Computed values

formula; space group; theory; static dielectric constant
Y₂CdO₄; Cmcm; r2SCAN; 29